Computed values

Task: estimate the r2SCAN meta-GGA result for InAuPdSb (space group P3m1) (on the lattice of InAuCuSb).
Answer: D(E) averaged from about 0.2 eV below to about 0.2 eV above E_F 0.399 states/eV per atom and Fermi-surface average of v_F 7.907 10⁵ m/s